Calculated properties

Crystal  System  Theory  Remark  Stable charge state throughout the Si band gap [e]
O_i in the interfacial region of Si$_4$O$_5$N$_2$ on Si(001)  5.4 Å into the Si from interface 1, bonded to 2 Si at charge 0  HISS  one site in one model; shallow levels aren't counted  0.00
a Si dangling bond (backed by three O) with added SH near the interface of nitrided SiO2 on Si(001)  5.9 Å into the amorphous SiO2 from interface 1  r2SCAN  one site in one model; shallow levels aren't counted; a lower structure may be missing  0.00
O_i in the interfacial region of HfSiO$_4$ on Si(001)  7.1 Å into the amorphous HfSiO4 from interface 2, the lower (001) face of Si against HfSiO4, bonded to 1 Hf + 1 O at charge 0, bonded to 1 Hf + 1 Si at charge -2  r2SCAN  one site in one model; shallow levels aren't counted  -2